Crystal	Symmetry	System	Theory	Remark	Result
Ge(100)-2×1 covered by SH and H (one each per dimer), same-side SH arrangement along the dimer row	-	reaction S-H* + TiCl4 → S-TiCl3* + HCl (first ligand exchange), 1.28 nm² simulation cell	r2SCAN+rVV10	this method missed its lab check on barriers	activation energy from the adsorbed state 0.75 eV; apparent activation energy (TS relative to the separated reactants) 0.27 eV; ΔE‡_rev (adsorbed products) 0.03 eV; maximum uphill energy along the full pathway through desorption, from any state to any later one 0.75 eV
hydroxyl-covered hexagonal La2O3(0001) bearing 10.0 OH groups per square nanometer	-	O atom (in C5H7O2; bonded to C, and to 2 La of the surface) of reacted acetylacetone (enol) (split into C5H7O2 (on La) and H (on O)), surface coverage 0.83 nm⁻²	r2SCAN on r2SCAN+rVV10 geometries	one of several forms of this termination; the surface is metastable, as it has a lower form; other products may be lower; a little less sure, as it converged slowly	Q_Bader of O (final state, incl. core-hole charge) -0.75 e; increase in the adsorbate's Bader electron population with the core hole (an overestimate of the charge transfer) 0.15
O(2×1)/Mo(110) with threefold-hollow adsorption at θ_O = 0.5	-	C atom (in C13H17HfO; bonded to 3 H and O) of reacted Hf(MeCp)2Me(OMe) (split into C13H17HfO (on Mo and O) and CH3 (on Mo)), surface coverage 0.55 nm⁻²	r2SCAN on r2SCAN+rVV10 geometries	other products may be lower	ground-state partial charge on C from Bader analysis 0.46 e; Q_Bader of C (final state, incl. core-hole charge) -0.61 e; increase in the adsorbate's Bader electron population with the core hole (an overestimate of the charge transfer) 0.42
Si	Fd-3m	Ar on an interstitial site at the Shockley partial with a 90° angle between Burgers vector and dislocation line, Burgers vector 1/6⟨112⟩, line along ⟨110⟩, glide plane (111), core structure: glide set, with the single-period reconstruction, one defect per 15.4 Å of line	DFT (r2SCAN)	not checked against measurements	charge transition level ε(+1/0) in the bulk, relative to the VBM 0.21 eV; charge transition level ε(0/-1) in the bulk, relative to the VBM 0.75 eV
Co	P63/mmc	cleavage through a sheet of interstitial O in the (0001) plane, 4.78 O per nm² or 1 per 4 primitive cells of the plane, neutral cell, cut between atomic planes 1.98 Å apart	DFT-PBEsol	-	cleavage stress σ at an opening of 0.25 Å (unrelaxed) 22.3 GPa; cleavage stress σ at an opening of 0.45 Å (unrelaxed) 26.7 GPa; cleavage stress σ at an opening of 0.65 Å (unrelaxed) 24.9 GPa; cleavage stress σ at an opening of 0.9 Å (unrelaxed) 19.9 GPa; cleavage stress σ at an opening of 1.4 Å (unrelaxed) 10.2 GPa; cleavage stress σ at an opening of 2.2 Å (unrelaxed) 2.83 GPa
4H-SiC	P63mc	Ti on Si's site next to a vacancy of Si, on the hexagonal site of Si and the quasi-cubic site of Si, net spin 2 μB at charge -2 and 1 μB at charge -3	DD-r2SCAN	-	(3-/2-) thermodynamic transition level above the valence band edge 2.79 eV; (3-/2-) thermodynamic transition level below the conduction band edge 0.71 eV
monoclinic HfO2	P2_1/c	Hf monovacancy adjacent to Si replacing Hf (VHf–SiHf), charge state -3, C1 symmetry	RPBE at r2SCAN's lattice	-	mean Si–O distance (defect Si to 2 O neighbours) 1.593 Å
Ru2Al3	I4/mmm	S trapped at a vacancy of Al, the lowest of the inequivalent Al sites, S next to 4 Ru and 5 Al, including the vacancy's formation, S taken from S2 gas, removed Al referred to the pure element	PBEsol on rescaled r2SCAN geometries	not checked against measurements	solution energy without ZPE correction -0.49 eV; E_sol incl. r2SCAN ZPE -0.45 eV